DFT results

Crystal	Symmetry	System	Functional	Remark	Result
(001)-oriented orthorhombic EuH2 surface	Pnma, orthorhombic	3.5-Å-thick slab	PBEsol	-	surface energy σ 0.84 J m⁻²
cubic Nb6WAl	Pm-3, cubic	neutral W monovacancy, supercell of 32 atoms	r2SCAN	-	mean outward relaxation of the nearest neighbours around the defect 0.016 Å; maximum atomic displacement in the host lattice 0.025 Å
rhombohedral Ag3Cu3Al	R3m, rhombohedral	In substitutional on Ag (site 3 of 3), 1-in-12 replacement	HSE06	-	density of states within about 0.4 eV of the Fermi energy 0.242 states/eV per atom
(001)-oriented orthorhombic AgCuAu2Sn2 surface	Immm, orthorhombic	13.5-Å-thick slab	PBEsol	doubtful	density of states within about 0.2 eV of the Fermi energy 0.375 states/eV per atom
cotunnite HfO2	Pnma	Ru substituting for Hf, 1 in 8	LDA	-	theoretical occupied-unoccupied gap 0.000 eV
triclinic In4Al5Ga3P6As6	P1, triclinic	-	PBEsol	-	directionally averaged hole effective mass (harmonic mean) 0.220 m₀; energy relative to the composition-weighted average of In2Ga4P3As3 and In2Al4P3As3 in their P1 forms 2.691 meV/atom
(101)-oriented tetragonal Pt2Pd3Cu surface	P4/mmm, tetragonal	10.7-Å-thick slab	optB88-vdW	-	density of states within about 0.2 eV of the Fermi energy 1.537 states/eV per atom
CdSn5TeS5	Cm	-	evGW@r2SCAN	-	theoretical E_gap 1.03 eV